compound  space group  theory  ε$_{2}$^inter(0.5 eV)  ε$_{2}$^inter(0.75 eV)  ε$_{2}$^inter(1 eV)  ε$_{2}$^inter(1.25 eV)  ε$_{2}$^inter(1.5 eV)  ε$_{2}$^inter(2 eV)
CuGe2As3  Imm2  r2SCAN  7.5  6.9  7.3  9.3  14  11